DFT results

Calculations on Rb3AuGe4 in Pmmn, #59 with HSE06 yield a theoretical Eg of 1.31 eV.